Calculations on an ordered monolayer of the carboxylic acid C11H5F17O2 (R-COOH → RCOO* + ½ H2, R = 1H,1H,2H,2H-perfluorodecyl) on bare Nb(110) (2.61 molecules per nm², 1 per cell) with BEEF-vdW on rev-vdW-DF2 geometries (remark: this kind of calculation missed its lab check; such changes were mostly too negative; a carboxylate has bent over, and binds through its carbon too) yield a work function change upon coating of 0.16 eV.

With LC-ωPBE-D3(BJ)/SMD//B3LYP-D4, we obtain for the rupture of the Si–N linkage upon HF2⁻ attack on Si(NHSiH3)(OH)2–NHSiH3 (a molecular model of silicon nitride) in aqueous media (etchant conc. 1 M, 3 added explicit waters, 2nd alternate to the lowest path located, associative type) (remark: this method missed its lab check; ωB97M-V's Si-N barriers are far below those from measured etch rates) a ΔG‡ at 25 °C (maximum rise in G from the reactants or any prior minimum) of 59.7 kJ/mol.

With B3LYP-D4/C-PCM, we obtain for the second transition state in the aqueous cleavage of the Si-N bond of Si(OH)3-NHSiH3 (a cluster model of silicon nitride) by H3PO4 (6 further explicit waters, etchant at 1 mol/L, associative path; at this point: Si-N breaks) a Si–N_LG distance (LG: leaving group) of 2.552 Å and a magnitude of the imaginary wavenumber of 132 cm^-1.

With r2SCAN, we obtain for F on O's site next to La on Hf's site in HfSiO4 (I41/amd) (charge 0, Cs symmetry, atom: the defect's F, with 1 Si, 1 La and 1 Hf as neighbours) a largest wavenumber from the one-atom partial Hessian (rest of the lattice frozen) of 687 cm^-1, an Einstein-oscillator wavenumber ν̃_E for one atom vibrating along its second-stiffest axis in an otherwise rigid lattice of 298 cm^-1 and a lowest vibrational wavenumber from the single-atom partial Hessian (all other atoms frozen) of 195 cm^-1.